formula & space group & theory & result \\
\hline
ordered Mg0.5Zn0.5O & Pmn21 & rigid-ion Morse (force field) & shear modulus (Hill average) 22.87 GPa; Young's modulus (Hill average) 64.54 GPa \\
ordered Sn0.3Ge0.6Si0.1 & R3m & MACE-MPA-0 (machine-learned potential) & shear modulus (Hill average) 24.98 GPa; Young's modulus (Hill average) 65.85 GPa; elastic constant C11 97.03 GPa; elastic constant C12 43.27 GPa; elastic constant C13 39.45 GPa; elastic constant C33 103.8 GPa \\